Calculated properties

## GeSb₄Se₇ [P3̄m1]
DFT-HSE06 results
calculated bandgap: 0.37 eV

## C6H6In2F2O4 [P-1], at 1 GPa
r²SCAN+D3(BJ)-ATM+SOC results
atomic volume: 10.3 Å3/atom

## Ca3Ga3Si2SbO14 [P321]
DFT-HSE06 results
calculated lowest direct bandgap: 5.626 eV

## AuKRbAs [P2₁/m]
DFT-r2SCAN results
atomic volume: 31.2 Å3/atom

## Sc₂CS [R3̄m]
DFT-r2SCAN results
ΔE_f: -1.59 eV atom⁻¹

## Sn₃In₃Ag₄ [P3m1]
PET-OMat-S (machine-learned potential) results
G_H: 7.77 GPa
Hill-averaged Young's modulus: 22.16 GPa
elastic stiffness coefficient c11: 55.98 GPa
elastic stiffness coefficient c12: 51.32 GPa
elastic stiffness coefficient c13: 38.88 GPa
elastic stiffness coefficient c33: 80.89 GPa

## iridium diselenide (IrSe₂) [R3̄m]
DFT (LDA) results
remark: doubtful: the average over energy may be far from the value at the Fermi level itself, and can even change the other way
density of states within about 0.2 eV of the Fermi energy: 0.808 states/eV per atom

## Al2PAs [R3m]
DFT-PBEsol results
calculated bandgap: 1.25 eV

## HfVS3Te [P3m1], -3% biaxial strain in the (0001) plane
DFT-HSE06 results
remark: doubtful: the k-mesh, or the interpolation on it, may be too coarse
magnetic moment per atom: 0.24 Bohr magnetons per atom

## BeNa₂GeSb₂ [P3m1]
PET-OMAD-S (machine-learned potential) results
ΔE_f: -0.17 eV atom⁻¹

## Sn₂CuO₃ [P4mm], -0.75% strain applied along the [110] axis
rev-vdW-DF2 results
density of states within about 0.4 eV of the Fermi energy: 0.285 states/eV per atom
energy relative to the unstrained structure: 0.542 meV atom⁻¹
tension-positive uniaxial stress: -1.250 GPa

## Al₃Ag₄ [I4mm], (001)-plane biaxial strain: +2.4%, cell clamped out of plane
DFT-r2SCAN results
energy relative to the unstrained structure: 12.38 meV atom⁻¹
mean biaxial stress (tension positive): 4.536 GPa